Task: estimate the MACE-MPA-0 (machine-learned potential) result for germanium on the boron site (Ge_B) in Na3BN2 (P21/c) (1 out of 4).
Answer: substitution energy 3.29 eV

Task: estimate the GGA-PBEsol result for gold on the iridium site (Au_Ir) in A15 Mo3Ir (1 out of 8).
Answer: substitution energy 1.04 eV

Q: What does r²SCAN give for nickel on a lattice site (Ni_Mo) in molybdenum (Mo) (Im-3m) (1 out of 32) (remark: doubtful: it includes the strain energy of another functional's geometry)?
A: The substitution energy is 0.94 eV.

Q: What does GGA-PBE give for arsenic on the selenium site (As_Se) (next to 1 Mg and 3 Zn) in MgZnSe2 (P3m1) (1 out of 18) (remark: doubtful)?
A: The substitution energy is 2.31 eV.